Simulation summary

TiBaAsPO₈ (space group P3, no. 143) / HSE06 (remark: doubtful: it includes the strain energy of another functional's geometry) / energy of mixing from BaTiAs2O8 and BaTiP2O8 in the P-3 structure: 4.820 meV/atom